DFT results

Zr$_3$NbGa$_2$C$_2$ (P$\bar{6}$m2); MACE-MPA-0 (machine-learned potential); Hill shear modulus 74.20 GPa; polycrystalline Young's modulus (Hill) 186.2 GPa; frequency of the highest optical mode at Γ in the computed cell 459.5 cm⁻¹; ΔE relative to the P3m1 configuration 0.374 meV atom⁻¹; ν (Hill average) 0.255; longitudinal sound velocity v$_l$ (polycrystalline) 5.800 km s⁻¹
spinel MgCr$_2$O$_4$; GGA-PBEsol (remark: not the ground state); Hill shear modulus 72.32 GPa; polycrystalline Young's modulus (Hill) 192.2 GPa; elastic stiffness constant C$_{11}$ 250.6 GPa; elastic stiffness constant C$_{12}$ 155.9 GPa; elastic stiffness constant C$_{44}$ 96.07 GPa; maximum local spin moment 2.835 μB [measured: ordered moment = 2.63 μB (for Cr, 4.2 K)]